{"compound": "Cu2InGaO4", "space_group": "Pmma, no. 51", "system": "neutral Ga vacancy, 32-atom cell", "method": "DFT (PBE)", "mean outward shift of the defect site's first shell of neighbours [Å]": 0.229, "largest shift of a host atom [Å]": 0.243}
{"compound": "Ge3SiO8", "space_group": "C2, no. 5", "system": "neutral Ge vacancy (site 2 of 2), 24-atom cell", "method": "DFT (r2SCAN)", "mean outward shift of the defect site's first shell of neighbours [Å]": -0.366, "largest shift of a host atom [Å]": 0.705}